Calculated properties

Within r2SCAN with HSE06 band edges, Ir substituting for Hf (IrHf) in o-hafnium oxide (space group No. 29) (remark: spin-orbit coupling matters here, and is left out; less sure for a partly filled d or f shell; the host's gap may be too narrow) is found to have a (+/2+) level relative to the valence band maximum of 1.16 eV, a (+/2+) level's depth below the conduction band minimum of 4.92 eV, a (0/+) level relative to the valence band maximum of 1.78 eV, a (0/+) level's depth below the conduction band minimum of 4.30 eV, a (-/0) level relative to the valence band maximum of 2.63 eV and a (-/0) level's depth below the conduction band minimum of 3.46 eV.
a single-atom Pd adsorbate on free-standing penta-PdS2 monolayer was studied in rev-vdW-DF2 (remark: such values missed their lab check), where its (0/+) level relative to the valence band maximum equals -0.32 eV, its (0/+) level's depth below the conduction band minimum equals 1.62 eV, its Fermi-level position of the +1/0 charge-state transition, with the vacuum level as zero equals -6.10 eV, its (-/0) level relative to the valence band maximum equals 1.43 eV, its (-/0) level's depth below the conduction band minimum equals -0.13 eV and its Fermi-level position of the 0/-1 charge-state transition, with the vacuum level as zero equals -4.35 eV.
Within r2SCAN+rVV10 + SOC, K adatom on freestanding monolayer 1T-PtSe2 (remark: depends on the cell's size; such values missed their lab check) is found to have a (0/+) level relative to the valence band maximum of 1.02 eV, a (0/+) level's depth below the conduction band minimum of 0.38 eV, a Fermi-level position of the +1/0 charge-state transition, with the vacuum level as zero of -4.73 eV, a (-/0) level relative to the valence band maximum of 1.74 eV, a (-/0) level's depth below the conduction band minimum of -0.34 eV and a Fermi-level position of the 0/-1 charge-state transition, with the vacuum level as zero of -4.01 eV.
Within dielectric-dependent range-separated hybrid r2SCAN, vacant W site in free-standing monolayer 2H-WS2 (remark: such values missed their lab check) is found to have a (0/+) level relative to the valence band maximum of 0.27 eV, a (0/+) level's depth below the conduction band minimum of 2.66 eV, a Fermi-level position of the +1/0 charge-state transition, with the vacuum level as zero of -6.16 eV, a (-/0) level relative to the valence band maximum of 1.58 eV, a (-/0) level's depth below the conduction band minimum of 1.35 eV and a Fermi-level position of the 0/-1 charge-state transition, with the vacuum level as zero of -4.85 eV.
Substitutional O (OGe) in Ge (germanium) (total spin moment of 1 μB in the -1 charge state and 0 μB in the -2 charge state) was studied in HSE06 (remark: it has rearranged away from the named sites), where its (2-/-) level relative to the valence band maximum equals 0.59 eV and its (2-/-) level's depth below the conduction band minimum equals 0.20 eV.
Within r2SCAN with HSE06 band edges, Se substituting for O (SeO) in polar orthorhombic zirconia (4a site, nearest neighbours 3 Zr + 1 O, d_avg = 2.23 Å) (remark: the host's gap may be too narrow; the carriers probably lie mostly on the host's atoms) is found to have a (0/2+) level relative to the valence band maximum of 2.04 eV and a (0/2+) level's depth below the conduction band minimum of 3.46 eV.
Within r2SCAN+rVV10, Br substituting for Se in free-standing monolayer InSe (remark: a shallow level, mostly set by the cell's size; depends on the cell's size; such values missed their lab check) is found to have a (0/+) level relative to the valence band maximum of 1.69 eV, a (0/+) level's depth below the conduction band minimum of 0.38 eV and a Fermi-level position of the +1/0 charge-state transition, with the vacuum level as zero of -4.58 eV.
Within HSE06, Cr on W's site beside a vacancy of Se in free-standing monolayer 2H-WSe2 (remark: such values missed their lab check) is found to have a (2-/-) level relative to the valence band maximum of 2.37 eV, a (2-/-) level's depth below the conduction band minimum of -0.29 eV and a Fermi-level position of the -1/-2 charge-state transition, with the vacuum level as zero of -3.11 eV.
Within HSE06, an In–Ga defect pair (InSi–GaSi) in Si (silicon) (lowest-energy configuration for each charge state) (remark: the pair may not be bound) is found to have a (2-/-) level relative to the valence band maximum of 1.10 eV, a rate of change with pressure of ET − EV for the (-1/-2) level of -3 meV/GPa and a d[EC − ε(-1/-2)]/dP of -15 meV/GPa.
Within rev-vdW-DF2, an in-plane Te divacancy in free-standing monolayer 2H-WTe2 (remark: such values missed their lab check) is found to have a (0/+) level relative to the valence band maximum of -0.29 eV, a (0/+) level's depth below the conduction band minimum of 1.38 eV, a Fermi-level position of the +1/0 charge-state transition, with the vacuum level as zero of -5.18 eV, a (-/0) level relative to the valence band maximum of 0.65 eV, a (-/0) level's depth below the conduction band minimum of 0.45 eV and a Fermi-level position of the 0/-1 charge-state transition, with the vacuum level as zero of -4.25 eV.
Interstitial P in 3C-SiC (space group F-43m) was studied in HSE06 (remark: a lower state may be missing; this method missed its lab check), where its (0/+) level relative to the valence band maximum equals 1.84 eV and its (0/+) level's depth below the conduction band minimum equals 0.39 eV.
Na on Mo's site in 3R-MoS2 (space group R3m) was studied in r2SCAN+rVV10 with HSE06 band edges, where its (-/0) level relative to the valence band maximum equals 0.23 eV, its (-/0) level's depth below the conduction band minimum equals 1.19 eV, its (2-/-) level relative to the valence band maximum equals 0.86 eV and its (2-/-) level's depth below the conduction band minimum equals 0.56 eV.